{"compound": "TiCl4 adsorbed at the bare (001) facet of anatase-phase TiO2", "system": "coverage 0.78 per nm², reacted: split into TiCl2 (on O) and 2 × Cl (on Ti), 2 Ti-Cl bonds opened", "method": "HSE06-D3//r2SCAN+rVV10", "remark": "not checked against measurements; the real surface's reconstruction is left out; other products may be lower", "reactive adsorption energy from the gas (negative if exothermic) [eV]": -4.49}
{"compound": "H2O on dehydrated amorphous SiO2 with strained, exposed Si and 1.4 free OH/nm²", "system": "coverage 0.69 per nm², reacted: split into OH (on Si) and H (on O), 1 O-H bond opened", "method": "ωB97M-V//r2SCAN+rVV10", "remark": "the same calculation in r2SCAN+rVV10 missed its lab check; one small patch, and a learned potential made the glass; the surface is metastable, as it has a lower form; other products may be lower", "reactive adsorption energy from the gas (negative if exothermic) [eV]": -1.94}
{"compound": "CH3 on the Si(100)-(2×1):H surface, one H on every dimer atom", "system": "coverage 0.85 per nm², reacted: CH4 (with H from the surface, unbound)", "method": "RPBE-D3//r2SCAN+rVV10", "remark": "not checked against measurements; other products may be lower", "reactive adsorption energy from the gas (negative if exothermic) [eV]": -1.44}
{"compound": "adsorbed HBr on clean TiN(100)", "system": "coverage 0.86 per nm², reacted: split into Br (on Ti) and H (on Ti), 1 Br-H bond opened", "method": "r2SCAN+rVV10", "remark": "this method missed its lab check; other products may be lower", "reactive adsorption energy from the gas (negative if exothermic) [eV]": -1.90}